Calculated properties

second intermediate in the aqueous cleavage of the Si-Si bond of SiH(SiH3)2-SiH3 (a cluster model of silicon) by F⁻ with NH4⁺, 3 further explicit waters, etchant at 1 mol/L, its parts already together, associative path; at this point: with the bond broken and a new group on the center; ωB97M-V/SMD//B3LYP-D4; q_IAO(central Si): 0.72 e; net atomic charge of the leaving Si from IAO population analysis: -0.29 e
the third transition state in the aqueous cleavage of the Si-Si bond of Si(SiH3)F2-SiH3 (a cluster model of silicon) by H2F3⁻, 3 further explicit waters, etchant at 1 mol/L, associative path; at this point: Si-F forms and 3 H transfers; ωB97M-V/SMD//B3LYP-D4; q_IAO(central Si): 1.65 e; net atomic charge of the leaving Si from IAO population analysis: -0.18 e; Wiberg index of the developing Si···F bond: 0.09
fourth transition state in the aqueous cleavage of the Si-Si bond of SiH-Si across the dimer of a nine-atom cage cut from Si(100) and capped with H (a cluster model of silicon) by F⁻, 3 further explicit waters, etchant at 1 mol/L, associative path; at this point: H transfer; ωB97M-V/SMD//B3LYP-D4; q_IAO(central Si): 0.75 e; net atomic charge of the leaving Si from IAO population analysis: -0.21 e
third transition state in the aqueous cleavage of the Si-Si bond of Si(OH)-Si at a corner of a ten-atom cage cut from silicon and capped with H, as on a (111) face (a cluster model of silicon) by water, 3 further explicit waters, in pure water, associative path; at this point: 2 H transfers; ωB97M-V/SMD//B3LYP-D4; q_IAO(central Si): 1.09 e; net atomic charge of the leaving Si from IAO population analysis: -0.13 e